DFT results

rev-vdW-DF2 run on surface reaction CHNH_ads → CH_ads + NH_ads over Ru(10-15) (remark: not checked against measurements) finished: reaction energy at infinite separation of the adsorbed species = -0.57 eV